At the DFT-r2SCAN level, cubic LiMgPdSn (F-43m) shows a Pd 4d orbital occupancy per atom of 9.5, a Pd 4d-band center vs. EF (occupied states) of -3.44 eV, a Sn 5s orbital occupancy per atom of 1.5, a Sn 5s-band center vs. EF (occupied states) of -7.91 eV, a Sn 5p orbital occupancy per atom of 3.7 and a Sn 5p-band center vs. EF (occupied states) of -2.92 eV.
According to DFT-r2SCAN, TiCoOsAl (F-43m) has an Al 3p orbital occupancy per atom of 2.4 and a mean energy of the filled aluminum 3p states measured from the valence band edge of -3.84 eV.
At the DFT-r2SCAN level, monoclinic Rb5Au4 (P2_1/c) shows a Rb 4p orbital occupancy per atom of 6.0, a Rb 4p-band center vs. EF (occupied states) of -12.93 eV, an Au 5d orbital occupancy per atom of 9.9 and an Au 5d-band center vs. EF (occupied states) of -4.02 eV.
At the DFT-r2SCAN level, monoclinic Ac2HgF8 (C2/m) shows a Hg 5d orbital occupancy per atom of 9.9, a mean energy of the filled mercury 5d states measured from the valence band edge of -3.36 eV, an Ac 6d orbital occupancy per atom of 0.8, a mean energy of the filled actinium 6d states measured from the valence band edge of -2.51 eV, an Ac 5f orbital occupancy per atom of 0.4 and a mean energy of the filled actinium 5f states measured from the valence band edge of -2.14 eV.
According to r²SCAN+rVV10, C13H14ClNO7S (P-1) has a N 2p orbital occupancy per atom of 3.9, a mean energy of the filled nitrogen 2p states measured from the valence band edge of -3.32 eV, a S 3p orbital occupancy per atom of 1.6, a mean energy of the filled sulfur 3p states measured from the valence band edge of -6.89 eV, a Cl 3p orbital occupancy per atom of 5.1 and a mean energy of the filled chlorine 3p states measured from the valence band edge of -2.60 eV.
At the DFT-r2SCAN level, triclinic Rb4CdSi2O7 (P-1) shows an O 2p orbital occupancy per atom of 5.2 and a mean energy of the filled oxygen 2p states measured from the valence band edge of -2.21 eV.
At the DFT-r2SCAN level, Y2NiIr3Ge4 (P-4m2) shows a Ge 4s orbital occupancy per atom of 1.4, a Ge 4s-band center vs. EF (occupied states) of -9.61 eV, a Ge 4p orbital occupancy per atom of 2.9 and a Ge 4p-band center vs. EF (occupied states) of -4.06 eV.
At the DFT-r2SCAN level, orthorhombic BaPtSn4 (Cmcm) shows a Sn 5p orbital occupancy per atom of 2.7 and a Sn 5p-band center vs. EF (occupied states) of -3.13 eV.
According to DFT-r2SCAN, tetragonal Cu2MnGaS4 (I-42m) has a Ga 4p orbital occupancy per atom of 1.7, a S 3p orbital occupancy per atom of 4.8 and a S 3p-band center vs. EF (occupied states) of -3.73 eV.
At the r²SCAN+rVV10 level, orthorhombic MnNbTe5 (Cmcm) shows a Mn 3d orbital occupancy per atom of 5.5, a Mn 3d-band center vs. EF (occupied states) of -3.32 eV, a Nb 4d orbital occupancy per atom of 4.3, a Nb 4d-band center vs. EF (occupied states) of -2.74 eV, a Te 5s orbital occupancy per atom of 1.9 and a Te 5s-band center vs. EF (occupied states) of -11.38 eV.
According to r²SCAN+U, rhombohedral Ce2SeF4 (R-3m) has a F 2p orbital occupancy per atom of 5.5 and a mean energy of the filled fluorine 2p states measured from the valence band edge of -5.56 eV.
According to DFT-r2SCAN, rhombohedral Mg2Cu3Al2 (R-3m) has a Cu 3d orbital occupancy per atom of 9.8, a Cu 3d-band center vs. EF (occupied states) of -3.88 eV, an Al 3p orbital occupancy per atom of 2.9 and an Al 3p-band center vs. EF (occupied states) of -3.71 eV.
According to DFT-r2SCAN, tetragonal LaRhCuSn2 (P4/nmm) has a Cu 3d orbital occupancy per atom of 9.7, a Cu 3d-band center vs. EF (occupied states) of -3.11 eV, a Sn 5s orbital occupancy per atom of 1.4, a Sn 5s-band center vs. EF (occupied states) of -7.71 eV, a Sn 5p orbital occupancy per atom of 2.8 and a Sn 5p-band center vs. EF (occupied states) of -2.81 eV.
At the r²SCAN+U level, Tl2NpCl6 (P21/c) shows a Tl 6s orbital occupancy per atom of 2.0, a mean energy of the filled thallium 6s states measured from the valence band edge of -2.81 eV, a Tl 6p orbital occupancy per atom of 0.6, a Np 6d orbital occupancy per atom of 2.1, a Np 5f orbital occupancy per atom of 3.8 and a mean energy of the filled neptunium 5f states measured from the valence band edge of -0.89 eV.
At the DFT-r2SCAN level, orthorhombic Ba3Pd3Ga8 (Immm) shows a Ba 5p orbital occupancy per atom of 5.9, a Ba 5p-band center vs. EF (occupied states) of -13.67 eV, a Pd 4d orbital occupancy per atom of 9.4, a Pd 4d-band center vs. EF (occupied states) of -3.17 eV, a Ga 4s orbital occupancy per atom of 1.2 and a Ga 4s-band center vs. EF (occupied states) of -6.24 eV.
According to DFT-r2SCAN, rhombohedral Pb4LaSb3O13 (R3m) has a La 4f orbital occupancy per atom of 0.2, a mean energy of the filled lanthanum 4f states measured from the valence band edge of -1.66 eV, a Sb 5s orbital occupancy per atom of 0.7, a mean energy of the filled antimony 5s states measured from the valence band edge of -8.17 eV, a Sb 5p orbital occupancy per atom of 1.1 and a mean energy of the filled antimony 5p states measured from the valence band edge of -4.70 eV.